Crystal; Case; Theory; Remark; Result
bare Ru(0001); ordered monolayer of the phosphonic acid C6H7O3P (R-PO(OH)2 → RPO3* + H2, R = phenyl), 3.17 molecules per nm², 1 per cell; rev-vdW-DF2; -; "average number of bonds between adsorbate and surface, Nb 3 per molecule; bond length ⟨r(O_mol–Ru_surf)⟩ 2.05 Å"
bare anatase TiO2(101); ordered monolayer of the carboxylic acid C7H6O2 (R-COOH → RCOO* + H*, R = phenyl, H* on a surface anion), 5.17 molecules per nm², 2 per cell; rev-vdW-DF2; protons moved, so the layer isn't quite the equation's product; "average number of bonds between adsorbate and surface, Nb 1 per molecule; bond length ⟨r(O_mol–Ti_surf)⟩ 2.09 Å"
bare W(110); ordered monolayer of the thiol C7H8S (R-SH → RS* + ½ H2, R = benzyl), 4.72 molecules per nm², 2 per cell; rev-vdW-DF2; -; "average number of bonds between adsorbate and surface, Nb 2.5 per molecule; bond length ⟨r(S_mol–W_surf)⟩ 2.48 Å"
bare (001)-oriented monoclinic WO3 surface; ordered monolayer of the sulfonic acid C6H6O3S (R-SO3H → RSO3* + H*, R = phenyl, H* on a surface anion), 3.69 molecules/nm², 2 per cell; rev-vdW-DF2; protons moved, so the layer isn't quite the equation's product; "average number of bonds between adsorbate and surface, Nb 1 per molecule; bond length ⟨r(O_mol–W_surf)⟩ 2.33 Å"
clean Cu(100) single-crystal surface; ordered monolayer of the phosphonic acid C2H7O3P (R-PO(OH)2 → RPO3H* + ½ H2, R = ethyl), 5.26 molecules/nm², 2 per cell; rev-vdW-DF2; a proton has passed between the heads, so the equation gives their average form; "average number of bonds between adsorbate and surface, Nb 2.5 per molecule; bond length ⟨r(O_mol–Cu_surf)⟩ 2.03 Å"
clean TiN(100); ordered monolayer of the phosphonic acid C2H7O3P (R-PO(OH)2 → RPO3H* + ½ H2, R = ethyl), 4.48 molecules/nm², 2 per cell; rev-vdW-DF2; -; "average number of bonds between adsorbate and surface, Nb 2 per molecule; bond length ⟨r(O_mol–Ti_surf)⟩ 2.07 Å"
clean Cu2O(111); ordered monolayer of the thiol C6HF5S (R-SH → RS* + H*, R = pentafluorophenyl, H* on a surface anion), 3.23 molecules/nm², 2 per cell; rev-vdW-DF2; "a non-stoichiometric surface may be more stable; the molecules pull a cation off the surface, and may etch it"; "average number of bonds between adsorbate and surface, Nb 2 per molecule; bond length ⟨r(S_mol–Cu_surf)⟩ 2.19 Å"
bare (001)-oriented monoclinic HfO2 surface; ordered monolayer of the amine C6H7N (R-NH2 → RNH2*, R = phenyl), 3.79 molecules/nm², 2 per cell; rev-vdW-DF2; -; "average number of bonds between adsorbate and surface, Nb 1 per molecule; bond length ⟨r(N_mol–Hf_surf)⟩ 2.38 Å"